DFT results

Q: What does r2SCAN give for trigonal CsNaCrCl$_{6}$ in P312, No. 149 (at the lattice parameters of CsNaMoCl$_{6}$) (remark: doubtful: the run may have ended in a false, metastable or unconverged electronic or spin state)?
A: The DOS within ~0.2 eV of E$_{F}$ is 0.968 states/eV per atom and the spin polarization near the Fermi level is 84.20 %.

Q: What does PBEsol+D3(BJ) give for monoclinic ordered MgS$_{0.25}$Te$_{0.75}$ in Cm, No. 8 (under biaxial strain of +2% in the (001) plane)?
A: The V/N is 29.5 Å3/atom.